According to transition-state theory on r2SCAN+rVV10, the reaction WCl5 → WCl4* + Cl* at a full inhibitor layer of (dimethylamino)trimethylsilane (bound by SiMe3(NMe2) → SiC5H14N* + ½ H2; 2.0 per nm²), less one molecule per cell, on bare (110) face of tungsten (A = 1.48 nm², P = 10 Pa) (remark: not checked against measurements; from a constrained structure, not a true saddle; other bonds change too; with estimated vibrations) has a log10 of the reverse rate constant in s⁻¹ (400 °C) of 8.0. At the transition-state theory on r2SCAN+rVV10 level, the reaction Si2Cl6 → SiCl3* + SiCl3* on clean TiN(100) surface (A = 1.16 nm², P = 10 Pa) (remark: this method missed its lab check on sticking probabilities; with estimated vibrations) shows a log10 of the reverse rate constant in s⁻¹ (250 °C) of 6.0.